Simulation summary

formula	space group	case	theory	result	measured
tetragonal ordered In<sub>0.5</sub>Ga<sub>0.5</sub>(101) surface	P4/mmm, #123	-	PBEsol	surface formation energy 0.47 J/m^2	-
cubic Sr<sub>2</sub>AlWO<sub>6</sub>	Fm-3m, #225	-	r2SCAN+rVV10, from the Fermi surface	mean free-carrier plasma frequency ω<sub>pl</sub> 2.19 eV	-
trigonal NaFe<sub>2</sub>PtO<sub>4</sub>	P-3m1, #164	-	r2SCAN+U	K<sub>0</sub> 153 GPa	-
LiIn2Al3S8	Imm2	bands: hse06, direction: fastest, kelvin: 300, field: 100, length: 50	ensemble Monte Carlo (on r2SCAN's valleys corrected by HSE06)	peak drift velocity v<sub>p</sub> of electrons 1.36 10⁷ cm/s; field required for 90% of maximum electron velocity 120 kV/cm; electron drift velocity reduction from E<sub>peak</sub> to 2E_peak 15 %; v<sub>drift</sub> (electrons, F = 100 kV/cm) 1.14 10⁷ cm/s; average carrier energy for electrons under a 100 kV/cm applied field 0.080 eV; electron ⟨v⟩ over the first 50 nm travelled at F = 100 kV/cm 1.09 10⁷ cm/s	-
monoclinic LiAgCdSnSe<sub>2</sub>S<sub>2</sub>	C2, #5	-	r2SCAN	cell volume per atom 25.3 A^3/atom	-
orthorhombic La<sub>16</sub>As<sub>2</sub>O<sub>16</sub>Te<sub>3</sub>Se<sub>2</sub>	Immm, #71	-	r2SCAN+rVV10	cell volume per atom 21.9 A^3/atom	-
Zr2Mo3Al	P63/mmc	-	r2SCAN	G 62 GPa; modulus of elasticity in tension 165 GPa	-
Y2Co3Al9	C2/c	-	r2SCAN, from the Fermi surface	mean free-carrier plasma frequency ω<sub>pl</sub> 2.86 eV	-
monoclinic YC	C2/m, #12	-	vdW-DF3-opt2	calculated band gap 0.00 eV	-
triclinic Cs<sub>4</sub>TiO<sub>4</sub>	P-1, #2	start: r²SCAN	GW (G0W0 from r2SCAN)	calculated band gap 4.53 eV	-
cubic Cu<sub>12</sub>Al<sub>17</sub>	I-43m, #217	wavelength: 1240, thickness: 10	r2SCAN	color coordinate b* 0.0; C* value in CIELAB colour space 1; total solar absorptance of a smooth, flat surface 21 %; daylight transmittance at a film thickness of 10 nm 13 %; spectral bandwidth of optical hyperbolicity 0.00 eV; reflectance contrast between polarisations at 1240 nm 0 points	-
trigonal Zr<sub>2</sub>CH<sub>2</sub>	P-3m1, #164	-	PBEsol	e-ph-limited resistivity at room temperature, minimised over current direction 7.17 μΩ cm; ρ<sub>max</sub>/ρ<sub>min</sub> over crystal directions 1.05; electron-phonon resistivity at 77 K in the Ziman approximation 0.55 μΩ cm; phonon-limited temperature coefficient of resistivity α (300 K) 0.480 % per K; Drude scattering time τ at room temperature 37.4 fs; PBEsol plasma energy 4.24 eV	-
GaRbCs$_2$OS$_2$	P2$_1$/c	-	r2SCAN	magnetization M 0.00 Bohr magnetons per atom	-
NiO2	P2/m	-	r2SCAN	G 94 GPa; modulus of elasticity in tension 237 GPa	-
monoclinic Hg<sub>2</sub>GaCl<sub>5</sub>(21-2) surface	P2/c, #13	-	r2SCAN+rVV10	surface formation energy 0.22 J/m^2	-
orthorhombic BaAg<sub>4</sub>Cd(110) surface	Cmmm, #65	-	PBEsol	surface formation energy 0.72 J/m^2	-
monoclinic Li<sub>3</sub>Mn<sub>3</sub>Sb<sub>2</sub>	Cm, #8	double counting: fixed, bands: r2scan, kelvin: 600	r2SCAN+DMFT at 600 K with a fixed double counting, paramagnetic, with an assumed rate for phonons	DMFT resistivity at 600 K 386 μΩ cm; paramagnetic DMFT Seebeck coefficient at 600 K -12 uV/K	-
Cu2BeSiSe4	Pmn21	-	HSE06	calculated smallest valence-to-conduction band separation at the same k-point 1.92 eV	-
cubic CsBaP	F-43m, #216	element: Ba	r2SCAN, harmonic	min. optical phonon freq. at Γ (DFT-r2SCAN, neg. if imag.) 68 cm^-1; ω<sub>max</sub>(Γ) (r2SCAN, no LO-TO splitting) 162 cm^-1; r2SCAN minimum phonon frequency ω<sub>min</sub> over cell-doubling modes (< 0 if imaginary) 29 cm^-1; r2SCAN imaginary soft-mode frequency (most negative value, 0 if none) 0 cm^-1; maximum phonon wavenumber at the r2SCAN level 210 cm^-1; mean phonon wavenumber at the r²SCAN level 94 cm^-1	-
Ca6FeN5	C2	-	HSE06	calculated band gap 1.86 eV	-
Au2InAlTe4	I-4	-	r2SCAN	G 18 GPa; modulus of elasticity in tension 49 GPa	-
orthorhombic IrPt<sub>3</sub>Cu<sub>4</sub>As	Amm2, #38	-	r2SCAN	magnetization M 0.00 Bohr magnetons per atom	-
monoclinic As<sub>2</sub>Se<sub>3</sub>	C2/m, #12	-	TASK	calculated TASK band gap indirectness (E<sub>dir</sub> − E<sub>g</sub>) 0.09 eV	-
tetragonal La<sub>2</sub>YMg<sub>2</sub>	I4/mmm, #139	-	r2SCAN	ΔE<sub>f</sub> -0.09 eV atom⁻¹	-
orthorhombic ReAsSe	Pmn2<sub>1</sub>, #31	-	HSE06 with spin-orbit coupling	HSE06 direct–fundamental gap difference including SOC 0.09 eV; HSE06 band gap reduction due to spin-orbit coupling -0.08 eV	-
Bi2Sb	Imma	-	r2SCAN+rVV10	magnetization M 0.00 Bohr magnetons per atom	-
monoclinic Rb<sub>4</sub>Hf<sub>4</sub>Ge<sub>3</sub>O<sub>16</sub>	Pc, #7	-	r2SCANh	cell volume per atom 20.1 A^3/atom	-
GdLuO3	R3c	(10-14) surface	r2SCAN	surface formation energy 1.51 J/m^2	-
zinc-blende ZnSe	F-43m, #216	-	r2SCAN	calculated smallest valence-to-conduction band separation at the same k-point 1.87 eV	band gap = 2.58 eV (sphalerite, at Γ)
ScInSe2	R-3m	temperature: 300	Boltzmann equation in r2SCAN+rVV10	average phonon linewidth-to-frequency ratio at room temperature from the Boltzmann transport equation with r2SCAN 18.65 %	-
rhombohedral Bi<sub>3</sub>SbS<sub>6</sub>	R-3m, #166	temperature: 900, bands: hse06, doping: 19	Boltzmann transport at a constant relaxation time (r2SCAN's bands fitted to HSE06's, without spin-orbit coupling)	CRTA Seebeck coefficient α at 900 K for 10¹⁹ cm⁻³ electron doping -320 uV/K; transport effective mass at an electron density of 10¹⁹ cm⁻³ and 900 K 0.31 m₀; N<sub>v</sub>*K* for 10¹⁹ electrons/cm³ at T = 900 K 1.5; power factor S²σ at optimal electron doping at 900 K for a relaxation time of 10 fs 15.0 μW/(cm K²); best-axis power factor S²σ at optimal electron doping at 900 K for a relaxation time of 10 fs 22.4 μW/(cm K²); n-type power factor anisotropy at 900 K (best-axis peak over worst-axis value at the same doping) 112.9	-
Na2LaSbS4	C2	-	r2SCAN+rVV10	pressure coefficient of the mean refractive index 38.22 10⁻³ per GPa; maximum stress-optic constant C 47.07 per TPa; maximum acousto-optic figure of merit M<sub>2</sub> for longitudinal waves 126.80 10⁻¹⁵ s³/kg; maximum Brillouin figure of merit n⁷p²/(ρv) 6040.3 10⁻⁹ m² s/kg	-